Calculated properties

Within r²SCAN, Zn5Pd2Rh in I4/mmm is found to have a shear modulus μ of 57.6 GPa, an elastic modulus of 153 GPa, a lateral contraction ratio ν of 0.33, a ρ of 9.68 g/cm^3, a K of 152 GPa and a universal anisotropic index of 1.0.

Within r²SCAN, La2Mn2Cu15 in R-3m is found to have a La-site Vzz of 3.51 ×10²¹ V/m², a (Vxx − Vyy)/Vzz at the La site of 0.00, a magnitude of CQ(La) of 17.5 MHz, a frequency of the uppermost La NQR line of 3.74 MHz, a Mn-site Vzz of 3.97 ×10²¹ V/m² and a (Vxx − Vyy)/Vzz at the Mn site of 0.00.

Within r2SCAN+rVV10, C4H9CaCl2N3O11 in P-1 is found to have an occupation n_1s per H atom of 0.5, a barycentre of the filled part of the H 1s band referenced to the valence band edge Ev of -7.06 eV, an occupation n_3p per Cl atom of 1.4 and a barycentre of the filled part of the Cl 3p band referenced to the valence band edge Ev of -8.32 eV.

Within HSE06, Ag2LaCl5 in C2/c is found to have a theoretical lowest direct bandgap of 4.31 eV and a theoretical band-gap energy (incl. SOC) of 4.17 eV.

Pt3YSb in I4mm was studied in r²SCAN, where its Y-4d N(EF) per eV per Y atom equals 0.36, its Pt-5d N(EF) per eV per Pt atom equals 0.28, its Sb-5s N(EF) per eV per Sb atom equals 0.040 and its Sb-5p N(EF) per eV per Sb atom equals 0.46.

Within r2SCAN+rVV10, C14H12N6S2 in P-1 is found to have a H–N nearest-neighbor distance of 1.05 Å, a C–H nearest-neighbor distance of 1.08 Å, a C–N nearest-neighbor distance of 1.29 Å, a shortest C–C distance of 1.39 Å and a C–S nearest-neighbor distance of 1.73 Å.

Within r2SCAN+U, FeLaCaSbO6 in P1 is found to have a magnetic moment of 0.0 μB per atom.

Within r2SCAN+rVV10, TaCrTe4 in C2/m is found to have an average volume per atom of 28 Å3/atom.